1. RbK2TbV2O8 in P-3m1, trigonal: HSE06 hybrid DFT (remark: 4f levels left out) theoretical minimum direct band gap 5.10 eV, theoretical SOC-corrected band gap 4.95 eV
2. RaHfSe3 in C2/m, no spin: r2SCAN+rVV10 theoretical minimum direct band gap 0.22 eV